| compound | space group | theory | result |
|---|---|---|---|
| ThMoTe2O9 | C2/c | r2SCAN meta-GGA | average QTAIM atomic volume of Th 17.2 Å³; average QTAIM atomic volume of Mo 10.7 Å³; average QTAIM atomic volume of Te 17.6 Å³; average QTAIM atomic volume of O 14.7 Å³ |
| AsI3 | R-3 | r2SCAN+rVV10 | average QTAIM atomic volume of As 19.0 Å³; average QTAIM atomic volume of I 43.9 Å³ |
| Ba2ZnAl2 | Immm | r2SCAN meta-GGA | average QTAIM atomic volume of Ba 33.1 Å³; average QTAIM atomic volume of Zn 33.8 Å³; average QTAIM atomic volume of Al 30.9 Å³ |
| Hf4AuIn | P4/mmm | r2SCAN meta-GGA | average QTAIM atomic volume of Hf 18.6 Å³; average QTAIM atomic volume of Au 24.2 Å³; average QTAIM atomic volume of In 26.6 Å³ |
| YIr2In5 | Immm | r2SCAN meta-GGA | average QTAIM atomic volume of Y 17.5 Å³; average QTAIM atomic volume of Ir 26.3 Å³; average QTAIM atomic volume of In 20.7 Å³ |
| La3Pt8Ge3 | C2/m | r2SCAN meta-GGA | average QTAIM atomic volume of La 19.7 Å³; average QTAIM atomic volume of Pt 21.4 Å³; average QTAIM atomic volume of Ge 14.3 Å³ |
| Ti4FeSb2 | I4/mcm | r2SCAN meta-GGA | average QTAIM atomic volume of Ti 11.9 Å³; average QTAIM atomic volume of Fe 17.9 Å³; average QTAIM atomic volume of Sb 32.3 Å³ |
| K2PuBr4Cl2 | C2/m | r2SCAN+U | average QTAIM atomic volume of K 24.2 Å³; average QTAIM atomic volume of Pu 18.6 Å³; average QTAIM atomic volume of Br 41.8 Å³; average QTAIM atomic volume of Cl 35.8 Å³ |